H-saturated Si(100)-(2×1) dimer surface, one H per dimer atom, reaction Si-H* + Hf(NEt2)4 → Si-Hf(NEt2)3* + HNEt2 (ligand exchange on a hydrogen-ended surface), 1.18 nm² cell by r2SCAN+rVV10 (remark: not checked against measurements; a lower path may exist; crowded by its periodic images) → activation barrier from the adsorbed state 0.68 eV, TS energy vs. separated reactants -0.21 eV, reverse barrier from the adsorbed products 0.26 eV
dissociative electron capture by gaseous SnCl3Br to give SnCl3 + Br⁻ by ωB97M-V//ωB97X-D3(BJ) (remark: not checked against measurements) → thermodynamic threshold energy at 0 K -0.28 eV
amorphous InGaZnO4, Zn atom (bonded to 4 O; 3.62 Å from the defect) at an O vacancy (charge +2; the missing O was bonded to 2 Ga and 1 Zn; nearest metals Ga at 1.6 Å, Zn at 1.9 Å, Zn at 2.5 Å, Ga at 2.8 Å and Zn at 3.1 Å) by DFT-r2SCAN (remark: such values missed their lab check; a learned potential made the glass; includes a lasting rearrangement of the glass) → ⁶⁷Zn NQCC (C_Q) -16.3 MHz, electric field gradient asymmetry parameter 0.81
gas-phase dissociative electron attachment e⁻ + thiophene → C4H3S (SMILES [c]1ccsc1) + H⁻ by r2SCAN-D4//ωB97X-D3(BJ) (remark: not checked against measurements) → thermodynamic threshold energy at 0 K 4.03 eV
O in place of one Co atom 0.1 Å below the Co/Si-terminated CoSi(100) surface, O relaxes off the site by RPBE on rescaled rev-vdW-DF2 geometries (remark: the same calculation in rev-vdW-DF2 missed its lab check on pure metals; the clean slab may be magnetic) → substitution energy with O referenced to gas-phase H2O minus H2 and Co to ferromagnetic bulk Co 0.23 eV
alpha-quartz SiO2, substitutional Y on the Si site (YSi), charge +1, spin 1, about C1 symmetry, nucleus: Si with 4 O at 1.59 to 1.67 Å, 3.94 Å from the atom with the most spin by DFT-HSE06 (remark: a lower, rearranged state exists; the isotropic part lacks core polarization) → ²⁹Si Fermi contact term 19.1 MHz, A_dip(²⁹Si) (A∥ = A_iso + 2A_dip) -0.61 MHz
anatase TiO2, substitutional Cu on the Ti site (CuTi), charge +1, spin 2, about Cs symmetry, nucleus: Ti with 6 O at 1.84 to 2.28 Å, 3.32 Å from the atom with the most spin by DD-PBE0 on HSE06 geometries (remark: not checked against measurements; a lower, rearranged state exists) → nuclear quadrupole coupling constant C_Q of ⁴⁷Ti 38.6 MHz
monoclinic HfO2, substitutional Pd on the Hf site (PdHf), net spin 0 μB at charge 0 and 1 μB at charge -1 by HISS (remark: the host also self-traps holes; such values missed their lab check) → luminescence band width at 0 K for capture of a hole by the defect with charge -1 0.58 eV
monoclinic WP2, r2SCAN structure, axes b < c < a by LAK → v_F (Fermi-surface average) 4.55 ×10⁵ m/s
R-type (parallel) bilayer InSe with the stacking sequence AbbA BccB, sites lettered from the bottom, anions in capitals, doped by two symmetric gates, carriers at 300 K, atoms held fixed, steps are vacuum above minus below, each extrapolated to the plane midway between the outermost atoms by r2SCAN+rVV10 (remark: this method missed its lab check) → potential step ΔV at 3×10¹³ cm⁻² electron doping -9.6 mV
one Pt atom on free-standing graphene with a single C vacancy, at 6% biaxial tension by r2SCAN+rVV10 (remark: not checked against measurements; leaving the opening costs more) → through-sheet diffusion barrier from where the atom lands 0.94 eV
step in which surface-bound Al(N(CH3)2)2 and ScI3 react to leave Al(N(CH3)2)2I and ScI2 bound to the (111) face of Al3Sc terminated by aluminum and scandium by rev-vdW-DF2 → scandium-iodine distance in the activated complex (bond being broken) 4.34 Å, Al-I bond length in the transition state (forming bond) 3.02 Å, imaginary frequency of the transition state (magnitude, rigid slab) 13 cm-1, ΔZPE‡ (forward) 0.01 eV
CH2NH(ads) → CHNH(ads) + H(ads) on CoSi2(110) with mixed Co/Si termination by RPBE//rev-vdW-DF2 (remark: not checked against measurements) → ΔE_rxn (species adsorbed separately) 0.26 eV
Ag [Fm-3m], gallium replacing silver at the intrinsic stacking fault on the (111) plane, relative to its site in the bulk by RPBE on rescaled r2SCAN geometries (VASP) (remark: not checked against measurements) → site energy at 1.2 Å from the fault center (hexagonal stacking) -0.011 eV, E_seg (cubic stacking, 3.6 Å from the fault midplane) 0.002 eV
AlN(10-10) with coadsorbed NH2 and H, one on each first-layer Al and N atom, respectively, C atom (in C4H10AlO; bonded to H, O and 2 C) of the adsorbed product of the step N-H* + AlMe2(OiPr) → N-AlMe(OiPr)* + CH4, coverage 1.08 per nm² by r2SCAN ΔSCF on r2SCAN+rVV10 geometries (remark: not checked against measurements; the product may have lower forms) → C 1s CLS (zero at C attached to H, O and 2 C in gas-phase Me2AlOiPr) -1.02 eV, initial-state part of the C 1s shift (relative to C bonded to H, O and 2 C in gaseous AlMe2(OiPr)) 0.02 eV, final-state (screening) part of the C 1s shift (relative to C bonded to H, O and 2 C in gaseous AlMe2(OiPr)) -1.04 eV
isolated system of one neutral gallium atom and one neutral lutetium atom, lowest electronic state found by scalar-relativistic r2SCAN → excitation energy from the lowest to the next electron configuration found at 0.35 Å 0.11 eV, excitation energy from the lowest to the next electron configuration found at 0.6 Å 0.70 eV, excitation energy from the lowest to the next electron configuration found at 0.8 Å 0.67 eV, excitation energy from the lowest to the next electron configuration found at 0.9 Å 0.07 eV, excitation energy from the lowest to the next electron configuration found at 1 Å 0.35 eV, excitation energy from the lowest to the next electron configuration found at 1.1 Å 0.51 eV
amorphous In-Ga mixed oxide with a molar In-to-Ga ratio of 1:5, In atom (neighbours O at 2.10, 2.11, 2.17, 2.22, 2.24 and 2.39 Å; nearest metal Ga at 2.88 Å; 4.55 Å from the defect) at an O vacancy (charge +1; the missing O was bonded to 1 In and 2 Ga; nearest metals Ga at 2.1 Å, In at 2.1 Å, Ga at 2.6 Å, Ga at 2.9 Å and Ga at 3.4 Å) by LAK on r2SCAN geometries (remark: not checked against measurements; a learned potential made the glass; it may ionize in a larger cell; the isotropic part lacks core polarization; this form is never the stable one in HSE06) → Fermi contact term for ¹¹⁵In 170 MHz, A_min(¹¹⁵In) (hyperfine principal value of smallest magnitude) 169 MHz, ¹¹⁵In hyperfine coupling tensor principal component (intermediate in magnitude) 170 MHz, strongest principal hyperfine coupling to the indium-115 nucleus 171 MHz
CH2NH(ads) → CH2(ads) + NH(ads) on Ru(10-15) by rev-vdW-DF2 (remark: not checked against measurements) → ΔE_rxn (species adsorbed separately) -0.40 eV
tetragonal polymorph of ZrO2 (P42/nmc) with germanium replacing 6.25% of the host cations, clamped to the polar phase's (001) plane at 0% biaxial strain, in its own lowest orientation, one quasi-random Zr30Ge2O64 cell by DFT-r2SCAN (remark: not checked against measurements; the tetragonal cell is distorted, and is tetragonal only on average) → average high-frequency dielectric constant ε_∞ 4.95
TaN [P-6m2], substitutional Ru on the Ta site (RuTa) by RPBE on r2SCAN geometries (remark: not checked against measurements) → solution energy of Ru relative to bulk Ru and bulk Ta 3.60 eV
Nb4KO5F [P4/mmm], r2SCAN structure by LAK + Boltzmann transport with a constant relaxation time (remark: the same calculation in r2SCAN missed its lab check on Hall coefficients for a constant mean free path; a component's sign depends on the scattering that is assumed; so anisotropic that a polycrystal's value can lie far from the mean) → weak-field ordinary Hall coefficient at 295 K with the magnetic field along the a axis -9.26 ×10⁻¹⁰ m³/C, ordinary weak-field Hall coefficient at 295 K with the field along the c axis (negative for electron-like carriers) 5.87 ×10⁻¹⁰ m³/C, orientationally averaged weak-field ordinary Hall coefficient at 295 K -4.22 ×10⁻¹⁰ m³/C
Ni substituting for Al at the Σ3 (112)[1-10] symmetric tilt grain boundary in CsCl-type NiAl, substituting for Al 3.6 Å from the boundary plane, one antisite atom per 0.80 nm² by DFT-r2SCAN (remark: not checked against measurements) → segregation energy relative to a substitutional site in bulk NiAl (negative = favorable segregation) -0.05 eV
Al2MgO4 spinel, B interstitial (B_i) by r2SCAN with HSE06 band edges (remark: a lower state may be missing; a further charge may be stable) → highest stable charge state 3 e
loss of one H atom from adsorbed SiHF to the W(110) surface, leaving SiF* and H* by harmonic transition-state theory on rev-vdW-DF2 (remark: this method missed its lab check on barriers) → log10 k_fwd (s⁻¹) at 200 °C 12.9, log10 k_fwd (s⁻¹) at 300 °C 12.9, log10 k_fwd (s⁻¹) at 400 °C 13.0, log10 of the reverse rate coefficient in s⁻¹ per surface site at 300 °C, for unit coverages of the reacting species 9.2